DFT results

WC run on cubic rubidium rhodium hydride (Rb3RhH6) (space group Fm-3m), Ba at the Rb position (6-fold site), 1 out of 12 finished: calculated largest eigenvalue gap in the neighborhood of the Fermi level = 2.511 eV, calculated HOMO-LUMO energy gap ΔEHL = 0.000 eV
M06-HF run on rhombohedral LaSeTeTl (space group R3m), S at the Te position, 14.3% S doping finished: calculated largest eigenvalue gap in the neighborhood of the Fermi level = 7.169 eV, calculated HOMO-LUMO energy gap ΔEHL = 7.169 eV
HSE06 hybrid DFT run on tetragonal BeMgP4Si2 (space group I-4) finished: calculated largest eigenvalue gap in the neighborhood of the Fermi level = 1.994 eV, calculated HOMO-LUMO energy gap ΔEHL = 1.994 eV
HSE06 hybrid DFT run on monoclinic AsGa4P2Sb (space group Pm) finished: calculated largest eigenvalue gap in the neighborhood of the Fermi level = 0.643 eV, calculated HOMO-LUMO energy gap ΔEHL = 0.643 eV
HSE06 hybrid DFT run on tetragonal Br16Cl2Cs6Ti3Tl3 (space group I4mm), dopants far apart (remark: doubtful) finished: calculated largest eigenvalue gap in the neighborhood of the Fermi level = 2.663 eV
HSE06 hybrid DFT run on wolframite indium tantalate, Pt at the Ta position, 1 out of 4 finished: calculated largest eigenvalue gap in the neighborhood of the Fermi level = 2.304 eV, calculated HOMO-LUMO energy gap ΔEHL = 1.302 eV, total spin magnetic moment of the cell = 1 μ_B, maximum local spin moment = 0.350 μ_B
r2SCAN meta-GGA run on stannite CdCu2SiTe4 (space group I-42m), Ge at the Te position, 1 out of 16 finished: calculated largest eigenvalue gap in the neighborhood of the Fermi level = 0.429 eV, calculated HOMO-LUMO energy gap ΔEHL = 0.000 eV
r²SCAN0 run on thortveitite-type scandium pyrogermanate, Li at the Ge position, 12.5% Li doping finished: calculated largest eigenvalue gap in the neighborhood of the Fermi level = 2.962 eV, calculated HOMO-LUMO energy gap ΔEHL = 2.851 eV, total spin magnetic moment of the cell = 3 μ_B, maximum local spin moment = 0.705 μ_B
HSE06 hybrid DFT run on trigonal potassium sodium iron oxide (K3NaFe2O8) (space group P-3m1), Co at the Fe position, 1 out of 6 (remark: doubtful: the run may have ended in a false, metastable or unconverged electronic or spin state) finished: calculated largest eigenvalue gap in the neighborhood of the Fermi level = 2.060 eV, calculated HOMO-LUMO energy gap ΔEHL = 2.060 eV, total spin magnetic moment of the cell = 11 μ_B
r²SCAN0 run on Ga3Al3PSb5 (space group Pmm2), Sn substituting for Sb (site 4 of 5), 1 in 10 finished: calculated largest eigenvalue gap in the neighborhood of the Fermi level = 0.550 eV, calculated HOMO-LUMO energy gap ΔEHL = 0.000 eV
PBEsol0 run on rhombohedral CSY2 (space group R-3m) finished: calculated largest eigenvalue gap in the neighborhood of the Fermi level = 1.003 eV, calculated HOMO-LUMO energy gap ΔEHL = 1.003 eV
r2SCAN meta-GGA run on Ba2Cd2As3 (space group C2/m) finished: calculated largest eigenvalue gap in the neighborhood of the Fermi level = 0.339 eV, calculated HOMO-LUMO energy gap ΔEHL = 0.339 eV
r2SCAN meta-GGA run on orthorhombic Sc-Nb-Pt-Sn compound ScNbPt2Sn2 (space group Pmn21), neutral Sc vacancy, 24 atoms/cell finished: calculated largest eigenvalue gap in the neighborhood of the Fermi level = 0.326 eV, calculated HOMO-LUMO energy gap ΔEHL = 0.000 eV
r2SCAN meta-GGA run on monoclinic As2B5N2P (space group Cm), neutral B vacancy (site 4 of 5), 30 atoms/cell finished: calculated largest eigenvalue gap in the neighborhood of the Fermi level = 0.441 eV, calculated HOMO-LUMO energy gap ΔEHL = 0.000 eV
HSE06 hybrid DFT run on orthorhombic Ga2GeO5 (space group Pnnm), B at the Ga position (5-fold site), 1 out of 8 finished: calculated largest eigenvalue gap in the neighborhood of the Fermi level = 4.365 eV, calculated HOMO-LUMO energy gap ΔEHL = 4.365 eV
HSE06 hybrid DFT run on rhombohedral LiTaF6 (lithium hexafluorotantalate) (space group R-3), Pb at the Li position, 1 out of 4 finished: calculated largest eigenvalue gap in the neighborhood of the Fermi level = 5.656 eV, calculated HOMO-LUMO energy gap ΔEHL = 0.000 eV, total spin magnetic moment of the cell = 1 μ_B, maximum local spin moment = 0.271 μ_B
AM05 run on cubic indium germanate finished: calculated largest eigenvalue gap in the neighborhood of the Fermi level = 1.456 eV, calculated HOMO-LUMO energy gap ΔEHL = 1.456 eV; vs observed: In2Ge2O7 (C2/m): band gap = 4.43 eV
r2SCAN meta-GGA run on rhombohedral scandium cobalt tin oxide (Sc2CoSnO6) (space group R3) finished: calculated largest eigenvalue gap in the neighborhood of the Fermi level = 1.751 eV, calculated HOMO-LUMO energy gap ΔEHL = 1.751 eV
HSE06 hybrid DFT run on Cd7HgS7Se (space group R3m) finished: calculated largest eigenvalue gap in the neighborhood of the Fermi level = 1.090 eV, calculated HOMO-LUMO energy gap ΔEHL = 1.090 eV
DD-PBE0 run on double perovskite barium indium tantalate finished: calculated largest eigenvalue gap in the neighborhood of the Fermi level = 6.536 eV, calculated HOMO-LUMO energy gap ΔEHL = 6.536 eV
optB86b-vdW run on rhombohedral CdCsN3O6 (space group R3), neutral N self-interstitial, 33 atoms/cell finished: calculated largest eigenvalue gap in the neighborhood of the Fermi level = 2.082 eV, calculated HOMO-LUMO energy gap ΔEHL = 0.142 eV
HSE06 hybrid DFT run on orthorhombic NaHF2 (sodium hydrogen difluoride) (space group Pnnm), Hg at the Na position, 1 out of 8 finished: calculated largest eigenvalue gap in the neighborhood of the Fermi level = 3.860 eV, calculated HOMO-LUMO energy gap ΔEHL = 1.481 eV, total spin magnetic moment of the cell = 1 μ_B, maximum local spin moment = 0.527 μ_B
HSE06 hybrid DFT run on monoclinic O8Si2SnZn2 (space group C2/m), neutral Si vacancy, 26 atoms/cell (remark: doubtful: the run may have ended in a false, metastable or unconverged electronic or spin state) finished: calculated largest eigenvalue gap in the neighborhood of the Fermi level = 1.731 eV, calculated HOMO-LUMO energy gap ΔEHL = 0.000 eV
HSE06+D3(BJ) run on monoclinic Mo2S5Se3W2 (space group Cm), Sb at the S position (site 5 of 5), 10% Sb doping (remark: doubtful: a hybrid seldom loses a moment, so this one has probably kept a false state from its start) finished: calculated largest eigenvalue gap in the neighborhood of the Fermi level = 1.071 eV, calculated HOMO-LUMO energy gap ΔEHL = 0.000 eV, total spin magnetic moment of the cell = 0.000 μ_B, maximum local spin moment = 0.001 μ_B